First-principles data

| formula | symmetry | case | theory | remark | isotropic ²⁹Si hyperfine coupling a [MHz] | axial ²⁹Si hyperfine coupling b (A∥ = a + 2b) [MHz] |
|---|---|---|---|---|---|---|
| diamond cubic Si | Fd-3m | Cu on a lattice site, charge +1, spin 1, about C3v symmetry, nucleus: Si with 4 Si at 2.35 to 2.39 Å, 3.87 Å from the atom with the most spin, mean of 3 alike | r²SCAN on HSE06 geometries | the ground state is unsure; the isotropic part lacks core polarization | -4.24 | -1.35 |